Simulation summary

According to HSE06 on r2SCAN geometries, an O atom (bonded to 1 Ga and 2 Zn; to 1 In, 1 Ga and 1 Zn without the defect; 2.39 Å from the defect) at an O vacancy (charge +2; the missing O was bonded to 2 In and 2 Zn; nearest metals Zn at 1.8 Å, Zn at 2.1 Å, In at 2.3 Å, In at 2.7 Å and Ga at 3.3 Å) in a-InGaZnO (In:Ga:Zn = 2:1:1) (remark: such values missed their lab check; a learned potential made the glass; includes a lasting rearrangement of the glass) has a C_Q(¹⁷O) of -4.35 MHz. According to HSE06 on r2SCAN geometries, an O atom (bonded to 3 In and 1 Ga at 2.06 to 2.22 Å) in amorphous In-Ga oxide (In:Ga = 3:1) (defect-free, quenched sample 2) (remark: such values missed their lab check; a learned potential made the glass) has a C_Q(¹⁷O) of -2.92 MHz. At the LAK on r2SCAN geometries level, an O atom (bonded to 2 In and 1 Zn; 3.01 Å from the defect) at an O vacancy (charge 0; the missing O was bonded to 2 In and 1 Zn; nearest metals Zn at 1.7 Å, In at 1.8 Å, In at 2.3 Å, Ga at 3.2 Å and Ga at 3.2 Å) in amorphous phase of InGaZnO4 (270 K/ps quench) (remark: such values missed their lab check; a learned potential made the glass) shows a C_Q(¹⁷O) of 5.58 MHz. According to r2SCAN with semicore states, an O atom (bonded to 3 In and 1 Zn at 2.07 to 2.42 Å) in amorphous indium zinc oxide with an atomic In:Zn ratio of 5:1 (quenched sample no. 1, free of defects) (remark: such values missed their lab check; a learned potential made the glass) has a C_Q(¹⁷O) of 3.55 MHz. At the HSE06 on r2SCAN geometries level, an O atom (bonded to 1 In, 1 Ga and 2 Zn; 3.75 Å from the defect) at interstitial H (charge +1; as a hydroxyl; nearest metals Ga at 2.4 Å, Zn at 2.5 Å, Zn at 2.8 Å, Zn at 2.9 Å and Zn at 2.9 Å) in amorphous In-Ga-Zn oxide (In:Ga:Zn = 1:3:2) (remark: such values missed their lab check; a learned potential made the glass) shows a C_Q(¹⁷O) of 2.95 MHz. At the DFT-r2SCAN level, an O atom (bonded to 1 In and 3 Zn; 3.73 Å from the defect) at interstitial H (charge -1; as H on metal; nearest metals In at 1.9 Å, In at 2.0 Å, Zn at 3.1 Å, Zn at 3.2 Å and In at 3.3 Å) in a-InGaZnO (In:Ga:Zn = 2:1:2) (remark: such values missed their lab check; a learned potential made the glass; the structure isn't a minimum in HSE06; usually not the lowest form at this charge) shows a C_Q(¹⁷O) of -3.07 MHz and a quadrupolar asymmetry parameter η_Q of 0.17. According to LAK on r2SCAN geometries, an O atom (bonded to 1 In and 2 Ga; 3.04 Å from the defect) at an O vacancy holding one H (charge +1; as H on metal; the missing O was bonded to 2 In, 1 Ga and 1 Zn; nearest metals Ga at 1.9 Å, Zn at 2.5 Å, In at 2.7 Å, In at 3.1 Å and In at 3.6 Å) in a-InGaZnO (In:Ga:Zn = 3:2:1) (remark: such values missed their lab check; a learned potential made the glass; the sign means little, as η is near 1) has a C_Q(¹⁷O) of -3.79 MHz. According to HSE06 on r2SCAN geometries, an O atom (of a hydroxyl; neighbours Zn at 1.98 Å (which has 4 O), Zn at 2.05 Å (4 O), Zn at 2.06 Å (4 O); H at 0.989 Å; 0.99 Å from the defect) at interstitial H (charge +1; as a hydroxyl; nearest metals Zn at 2.3 Å, Zn at 2.4 Å, Zn at 2.8 Å, In at 2.9 Å and Zn at 2.9 Å) in a-InGaZnO (In:Ga:Zn = 4:2:3) (remark: such values missed their lab check; a learned potential made the glass) has a C_Q(¹⁷O) of -5.32 MHz and a quadrupolar asymmetry parameter η_Q of 0.68. According to HSE06 on r2SCAN geometries, an O atom (bonded to 2 In and 2 Ga; 2.91 Å from the defect) at interstitial H (charge -1; as a hydroxyl; nearest metals Ga at 2.4 Å, Ga at 2.4 Å, Ga at 2.6 Å, In at 2.9 Å and In at 3.1 Å) in amorphous In-Ga oxide (In:Ga = 1:1) (remark: such values missed their lab check; a learned potential made the glass; it may ionize in a larger cell; metals trap two of the electrons, and in HSE06 such forms are almost never as stable as charge +1; includes a lasting rearrangement of the glass) has a C_Q(¹⁷O) of 2.97 MHz. According to DFT-r2SCAN, an O atom (neighbours Zn at 1.87 Å (which has 4 O), In at 2.03 Å (5 O), In at 2.14 Å (6 O); 2.9 Å from the defect) at an O vacancy (charge +2; the missing O was bonded to 2 In and 1 Ga; nearest metals In at 2.2 Å, Ga at 2.5 Å, Zn at 3.2 Å, Zn at 3.3 Å and In at 3.3 Å) in a-InGaZnO (In:Ga:Zn = 5:1:6) (remark: such values missed their lab check; a learned potential made the glass; includes a lasting rearrangement of the glass) has a C_Q(¹⁷O) of 3.54 MHz and a quadrupolar asymmetry parameter η_Q of 0.87. At the HSE06 on r2SCAN geometries level, an O atom (bonded to 4 In at 2.17 to 2.27 Å) in amorphous In2O3 (defect-free, quenched sample 4) (remark: such values missed their lab check; a learned potential made the glass) shows a C_Q(¹⁷O) of 2.70 MHz. At the LAK on r2SCAN geometries level, an O atom (bonded to 2 In and 1 Zn; to 3 In and 1 Zn without the defect; 1.85 Å from the defect) at interstitial H (charge -1; as a hydroxyl; nearest metals In at 2.6 Å, Zn at 2.6 Å, In at 2.7 Å, In at 2.8 Å and Zn at 2.9 Å) in a-InGaZnO (In:Ga:Zn = 10:1:1) (remark: such values missed their lab check; a learned potential made the glass; it may ionize in a larger cell; metals trap two of the electrons, and in HSE06 such forms are almost never as stable as charge +1) shows a C_Q(¹⁷O) of 3.58 MHz. At the HSE06 on r2SCAN geometries level, an O atom (bonded to 2 Ga and 2 Zn; to 2 Ga and 1 Zn without the defect; 2.56 Å from the defect) at an O vacancy (charge +2; the missing O was bonded to 2 Ga and 1 Zn; nearest metals Ga at 1.8 Å, Zn at 2.0 Å, Ga at 2.7 Å, Zn at 3.0 Å and Zn at 3.5 Å) in a-InGaZnO (In:Ga:Zn = 1:3:6) (remark: such values missed their lab check; a learned potential made the glass; includes a lasting rearrangement of the glass) shows a C_Q(¹⁷O) of -3.28 MHz. At the HSE06 on r2SCAN geometries level, an O atom (neighbours Ga at 1.86 Å (which has 5 O), Ga at 2.05 Å (5 O), In at 2.13 Å (5 O); 1.92 Å from the defect) at an O vacancy (charge +2; the missing O was bonded to 3 Ga; nearest metals Ga at 1.8 Å, Ga at 2.1 Å, Ga at 2.3 Å, In at 2.8 Å and Ga at 3.3 Å) in a-InGaZnO (In:Ga:Zn = 1:4:1) (remark: such values missed their lab check; a learned potential made the glass; includes a lasting rearrangement of the glass) shows a C_Q(¹⁷O) of 4.82 MHz and a quadrupolar asymmetry parameter η_Q of 0.65. At the HSE06 on r2SCAN geometries level, an O atom (bonded to 3 Ga; 2.66 Å from the defect) at interstitial H (charge -1; as H on metal; nearest metals Ga at 1.5 Å, Ga at 2.5 Å, In at 2.5 Å, Ga at 3.0 Å and Ga at 3.2 Å) in amorphous indium gallium oxide with an atomic In:Ga ratio of 1:5 (remark: such values missed their lab check; a learned potential made the glass; usually not the lowest form at this charge; includes a lasting rearrangement of the glass) shows a C_Q(¹⁷O) of 4.61 MHz. At the HSE06 on r2SCAN geometries level, an O atom (bonded to 1 In and 2 Zn at 1.91 to 2.10 Å) in a-InGaZnO (In:Ga:Zn = 3:1:1) (quenched sample no. 3, free of defects) (remark: such values missed their lab check; a learned potential made the glass) shows a C_Q(¹⁷O) of 5.08 MHz. At the LAK on r2SCAN geometries level, an O atom (bonded to 1 In, 1 Ga and 1 Zn at 1.83 to 2.15 Å) in a-InGaZnO (In:Ga:Zn = 5:1:3) (quenched sample no. 3, free of defects) (remark: such values missed their lab check; a learned potential made the glass) shows a C_Q(¹⁷O) of 3.14 MHz. According to LAK on r2SCAN geometries, an O atom (neighbours Ga at 1.80 Å (which has 4 O), Ga at 1.97 Å (5 O), In at 2.16 Å (6 O), In at 2.30 Å (5 O); 2.64 Å from the defect) at interstitial H (charge -1; as H on metal; nearest metals In at 1.9 Å, In at 1.9 Å, Ga at 2.7 Å, Ga at 2.8 Å and Ga at 3.3 Å) in amorphous indium gallium oxide with an atomic In:Ga ratio of 1:2 (remark: such values missed their lab check; a learned potential made the glass; usually not the lowest form at this charge; the sign means little, as η is near 1) has a C_Q(¹⁷O) of 2.68 MHz and a quadrupolar asymmetry parameter η_Q of 0.92. At the DFT-r2SCAN level, an O atom (bonded to 1 In and 3 Zn; 3.39 Å from the defect) at an O vacancy (charge 0; the missing O was bonded to 1 Ga and 3 Zn; nearest metals Ga at 1.4 Å, Zn at 1.7 Å, Zn at 2.0 Å, Zn at 2.2 Å and In at 2.9 Å) in a-InGaZnO (In:Ga:Zn = 1:1:2) (remark: such values missed their lab check; a learned potential made the glass) shows a C_Q(¹⁷O) of -2.80 MHz and a quadrupolar asymmetry parameter η_Q of 0.05. At the DFT-r2SCAN level, an O atom (bonded to 3 In and 1 Ga; to 2 In and 1 Ga without the defect; 3.78 Å from the defect) at interstitial H (charge -1; as a hydroxyl; nearest metals In at 2.6 Å, In at 2.6 Å, In at 2.7 Å, Ga at 2.8 Å and In at 2.8 Å) in a-InGaZnO (In:Ga:Zn = 2:2:1) (remark: such values missed their lab check; a learned potential made the glass; it may ionize in a larger cell; metals trap two of the electrons, and in HSE06 such forms are almost never as stable as charge +1; the sign means little, as η is near 1) shows a C_Q(¹⁷O) of -3.81 MHz and a quadrupolar asymmetry parameter η_Q of 0.95. According to HSE06 on r2SCAN geometries, an O atom (bonded to 1 In, 1 Ga and 2 Zn; 3.28 Å from the defect) at interstitial H (charge -1; as H on metal; nearest metals Ga at 1.6 Å, Zn at 2.1 Å, Ga at 2.7 Å, Ga at 3.1 Å and Ga at 3.2 Å) in a-InGaZnO (In:Ga:Zn = 1:2:1) (remark: such values missed their lab check; a learned potential made the glass; usually not the lowest form at this charge; includes a lasting rearrangement of the glass; the sign means little, as η is near 1) has a C_Q(¹⁷O) of -3.86 MHz. At the LAK on r2SCAN geometries level, an O atom (bonded to 1 Ga and 2 Zn; 3.64 Å from the defect) at an O vacancy holding one H (charge -1; as H on metal; the missing O was bonded to 2 Ga and 1 Zn; nearest metals Ga at 1.7 Å, Zn at 1.8 Å, Ga at 2.5 Å, Zn at 3.1 Å and Zn at 3.3 Å) in amorphous gallium zinc oxide with an atomic Ga:Zn ratio of 1:5 (remark: such values missed their lab check; a learned potential made the glass; metals trap two of the electrons, and in HSE06 such forms are almost never as stable as charge +1) shows a C_Q(¹⁷O) of 4.21 MHz. According to DFT-r2SCAN, an O atom (bonded to 4 In at 2.13 to 2.39 Å) in a-InGaZnO (In:Ga:Zn = 3:1:2) (quenched sample no. 1, free of defects) (remark: such values missed their lab check; a learned potential made the glass) has a C_Q(¹⁷O) of -2.12 MHz and a quadrupolar asymmetry parameter η_Q of 0.38. At the DFT-r2SCAN level, an O atom (bonded to 3 Ga; 2.65 Å from the defect) (the higher in coupling of 2 such) at interstitial H (charge -1; as H on metal; nearest metals Ga at 1.6 Å, Ga at 2.8 Å, Ga at 2.9 Å, Ga at 3.0 Å and Ga at 3.2 Å) in am-Ga2O3 (remark: such values missed their lab check; a learned potential made the glass; usually not the lowest form at this charge) shows a C_Q(¹⁷O) of 6.34 MHz and a quadrupolar asymmetry parameter η_Q of 0.18. According to r2SCAN with semicore states, an O atom (bonded to 1 In and 2 Ga at 1.81 to 2.16 Å) in amorphous In-Ga-Zn oxide (In:Ga:Zn = 2:3:1) (defect-free, quenched sample 2) (remark: such values missed their lab check; a learned potential made the glass) has a C_Q(¹⁷O) of 4.20 MHz. According to LAK on r2SCAN geometries, an O atom (bonded to 1 Ga and 3 Zn; 3.97 Å from the defect) at interstitial H (charge -1; as a hydroxyl; nearest metals Zn at 2.4 Å, Zn at 2.5 Å, Zn at 2.6 Å, Zn at 2.8 Å and Ga at 2.8 Å) in amorphous gallium zinc oxide with an atomic Ga:Zn ratio of 2:1 (remark: such values missed their lab check; a learned potential made the glass; metals trap two of the electrons, and in HSE06 such forms are almost never as stable as charge +1; includes a lasting rearrangement of the glass) has a C_Q(¹⁷O) of 1.66 MHz. According to DFT-r2SCAN, an O atom (bonded to 3 In; to 3 In and 1 Zn without the defect; 2.41 Å from the defect) at an O vacancy holding one H (charge -1; as H on metal; the missing O was bonded to 1 In, 2 Ga and 1 Zn; nearest metals Ga at 1.3 Å, In at 1.7 Å, Zn at 2.7 Å, Ga at 3.1 Å and Zn at 3.3 Å) in amorphous In-Ga-Zn oxide (In:Ga:Zn = 2:1:3) (remark: such values missed their lab check; a learned potential made the glass; metals trap two of the electrons, and in HSE06 such forms are almost never as stable as charge +1; the sign means little, as η is near 1) has a C_Q(¹⁷O) of -3.99 MHz and a quadrupolar asymmetry parameter η_Q of 0.99. According to HSE06 on r2SCAN geometries, an O atom (bonded to 2 Ga and 1 Zn; 3.62 Å from the defect) at interstitial H (charge -1; as a hydroxyl; nearest metals Zn at 2.4 Å, Ga at 2.4 Å, Ga at 2.9 Å, Ga at 3.1 Å and Ga at 3.6 Å) in amorphous Ga-Zn oxide (Ga:Zn = 5:1) (remark: such values missed their lab check; a learned potential made the glass; metals trap two of the electrons, and in HSE06 such forms are almost never as stable as charge +1; includes a lasting rearrangement of the glass) has a C_Q(¹⁷O) of -5.66 MHz.